formula & method & remark & harmonic free energy of adsorption at 10 Pa (200 °C) [eV] & harmonic free energy of adsorption at 10 Pa (300 °C) [eV] & harmonic free energy of adsorption at 10 Pa (400 °C) [eV] \\
\hline
CH2CHCCH* on Mo(321) & optB88-vdW//rev-vdW-DF2 & the same calculation in rev-vdW-DF2 missed its lab check on binding energies & -3.32 & -3.01 & -2.71 \\
MoOCl2 on Si-terminated tetragonal MoSi2(112) & optB88-vdW//rev-vdW-DF2 & the same calculation in rev-vdW-DF2 missed its lab check on binding energies; some starts fell apart, so it may be short-lived & -2.48 & -2.18 & -1.88 \\